Computed values

CHGNet 0.3.0 (machine-learned potential) predicts that Sn2ScKO6 (P4/mmm) has a lowest optical phonon at the zone centre (negative if imaginary) of -179.7 cm⁻¹.
rev-vdW-DF2 predicts that BN (P-6m2) has a lowest optical phonon at the zone centre (negative if imaginary) of 48.85 cm⁻¹.
PBEsol gives B2NP (P3m1) a lowest optical phonon at the zone centre (negative if imaginary) of 266.2 cm⁻¹.
PBE predicts that β-PbO2 (ε_[110] = +0.8%, uniaxial) (remark: doubtful) has a lowest optical phonon at the zone centre (negative if imaginary) of 37.41 cm⁻¹.